Computed values

Compound	System	Method	Remark	Result
adsorbate-free Si(100) with buckled Si-Si dimers in a p(2×2) arrangement	N atom (in H8NSi3; bonded to 3 Si) of reacted trisilylamine (split into H8NSi3 (on Si) and H (on Si)), θ = 0.85 nm⁻²	r²SCAN+rVV10	other products may be lower	length of the shortest nitrogen–silicon bond 1.70 Å; maximum N–Si bond length 1.76 Å; z coordinate relative to the highest non-hydrogen atom of the slab without adsorbate 2.5 Å
pristine (0001) facet of β-phase Si3N4	surface N atom (bonded to 2 Si, and to Hf of the adsorbate; 0.3 Å below the adsorbate-free surface's top heavy atom) beside the adsorbed product of the step Hf(NEtMe)4 → Hf(NEtMe)3* + NEtMe*, θ = 0.67 nm⁻²	r²SCAN+rVV10	the surface is metastable, as it has a lower form; the product may have lower forms	length of the shortest nitrogen–silicon bond 1.75 Å; maximum N–Si bond length 1.76 Å; N–Hf bond length to the adsorbate 1.98 Å